Compound; Case; Method; Remark; Result
low-cristobalite SiO2(101) with 4.9 single silanol groups per square nanometre; "reaction O-WF5* + AlHMe2 → O-WHF4* + AlMe2F (ligand swap with a co-reactant; following O-H* + WF6 → O-WF5* + HF; the grafted W is bonded to one O of the surface), surface supercell of 1.63 nm²"; HSE06-D3(BJ)//r²SCAN+rVV10; not checked against measurements; "activation barrier (from the adsorbed state) 0.67 eV; transition-state energy (relative to the separated reactants) -0.76 eV; reverse barrier (from the adsorbed products) 1.17 eV; overall barrier (largest rise from any state to a later one, desorption included) 1.52 eV"
otherwise clean Si(001)-2×1 under −3.0% in-plane strain; "reaction GeH3* → GeH2* + H* (decomposition of an adsorbed fragment; the group's H moves to a surface Si atom that is two bonds from its site, and its Ge atom bonds to a surface Si atom that is bonded to its site) at the two atoms of one dimer (Si-GeH3 and Si-H), surface supercell of 2.22 nm²"; rev-vdW-DF2//r²SCAN+rVV10; "r2SCAN+rVV10 missed its lab check on barriers; a bare dimer is flat rather than buckled in some state; a state with two lone dangling bonds may have a lower, spin-polarized form"; "activation barrier 0.82 eV; reverse barrier 0.63 eV"